Task: estimate the r2SCAN molecular dynamics result for one impact of a neutral 15 eV Ar atom on adsorbate-free amorphous Al₂O₃ (perpendicular incidence, aimed at a spot 0.1 Å from the uppermost Al, trajectory missing an Al 0.5 Å below the top by 0.10 Å and an O at the top by 1.69 Å, substrate temperature 0 K) (remark: not checked against measurements; one trajectory, not a mean; a learned potential made the glass).
Answer: polar exit angle θ_f of scattered Ar, measured from the normal 51 ° and angle through which the reflected Ar projectile is deflected from its original direction 129 °

Task: estimate the r2SCAN molecular dynamics result for one impact of a neutral 25 eV Ar atom on SiO₂(101) (α-cristobalite) with OCH₃ at 4.9 per nm² (θ = 0°, aim point 0.1 Å from the topmost Si atom, impact parameters 1.24 Å to H at 1.9 Å above the top and 1.33 Å to C at 0.8 Å above the top, T = 0 K) (remark: not checked against measurements; one trajectory, not a mean).
Answer: polar exit angle θ_f of scattered Ar, measured from the normal 10 ° and angle through which the reflected Ar projectile is deflected from its original direction 170 °